Simulation summary

* a-SiO$_2$ with an OH site density of 4.1 sites/nm², benzaldehyde adsorbed, 1.45 nm² cell, gas at 10 Pa: transition-state theory on optB88-vdW//r2SCAN+rVV10 (remark: not checked against measurements; one patch of a glass that a learned potential made; the slab has a lower form) log10 of the equilibrium fractional coverage by the intact molecule, ignoring reactions (250 °C) -0.6